Simulation summary

Compound & Functional & Remark & Result \\
\hline
Cu self-diffusion along the Σ7 (321)[-111] symmetric tilt grain boundary in fcc Cu & r2SCAN & this method missed its lab check & Q ∥ [-111] (incl. any defect formation) 0.90 eV; Q ∥ [1-45] (incl. any defect formation) 0.90 eV; activation energy difference relative to bulk diffusion, along the easiest direction -1.06 eV \\
volume diffusion of O in BCC Mo & r2SCAN & this method missed its lab check; the saddle lies below the minimum in this method, so it's no true barrier & Q_d, including any defect formation -0.02 eV \\
self-diffusion in pure bulk rhodium & RPBE & the same calculation in r2SCAN missed its lab check & Q_d, including any defect formation 3.44 eV \\